DFT results

## O(2×1)/Mo(110) with threefold-hollow adsorption at θ_O = 0.5, surface Mo atom (bonded to O and 10 Mo, and to C of the adsorbate; 1.0 Å below the adsorbate-free surface's top heavy atom) beside reacted InMe3 (split into CH3In (on Mo) and 2 × CH3 (on Mo)), surface coverage 0.89 nm⁻²
r2SCAN+rVV10 results
remark: other products may be lower
Mo-O bond distance: 2.07 Å
min. Mo-Mo bond distance: 2.56 Å
maximum Mo–Mo bond length: 3.24 Å
Mo–C bond length to the adsorbate: 2.26 Å